Computed values

TiMoAl₆ in C2/m, No. 12, neutral molybdenum antisite on the aluminum site (MoAl) (next to 8 Al, 2 Mo and 2 Ti), 24 atoms/cell by rev-vdW-DF2 -> density of states within about 0.4 eV of the Fermi level 0.420 states/eV per atom
molybdenum in Im3̄m, No. 229, (3 1 1)-oriented surface, film thickness 4.7 Å by GGA-PBEsol -> mean distance to the nearest neighbour 2.434 Å, distance between the film's outermost nuclei 3.742 Å, shortest distance between two atoms 2.315 Å
Ca₂As₅P in Cm, No. 8 by optB88-vdW -> calculated band gap 0.00 eV
zirconium mononitride in P6₃/mmc, No. 194, (112̄0)-oriented surface, film thickness 11.1 Å by GGA-PBE -> density of states within about 0.2 eV of the Fermi level 0.558 states/eV per atom
GePbCSn in P3m1, (11-20) surface, 8.1 Å film by GGA-PBEsol -> electron affinity 4.14 eV
Mn₄Cu in R3̄m, No. 166, (101̄1)-oriented surface, film thickness 8.5 Å by r²SCAN (remark: doubtful) -> work function 4.45 eV
CsRbGa₂S₄ in C2, No. 5 by r²SCAN0 (remark: doubtful: it includes the strain energy of another functional's geometry) -> energy of mixing from CsGaS2 and RbGaS2 in the C2/c structure 3.809 meV/atom
BAlSb₂ in R3m, No. 160, (112̄0)-oriented surface, film thickness 8.1 Å by PBE+D4 (remark: doubtful: it includes the strain energy of another functional's geometry) -> surface energy 0.68 J/m2
TaNbO₅ in P2/m, No. 10, neutral oxygen monovacancy (VO) (site 6 of 6), 28-site supercell, all Δμ = 0 relative to the elemental phases by SevenNet-0 (machine-learned potential) -> formation energy 4.54 eV
lithium iron arsenide in P4/nmm, No. 129 by GGA-PBE -> density of states within about 0.4 eV of the Fermi level 0.624 states/eV per atom, spin polarisation near the Fermi level -30.35 %, largest spin moment on one atom 0.377 μB
SrAg₄Au in P6̄m2, No. 187 by GGA-PBE -> density of states within about 0.4 eV of the Fermi level 0.372 states/eV per atom, energy of mixing from SrAg5 and SrAu5 in the P6/mmm structure -30.72 meV/atom
TaWMoP₃ in P3m1, No. 156 by optB88-vdW -> density of states within about 0.4 eV of the Fermi level 0.408 states/eV per atom